Calculated properties

compound, symmetry, theory, ΔHf [eV per atom]
BaPd2Ga, Pmmn, SevenNet-l3i5 (machine-learned potential), -0.68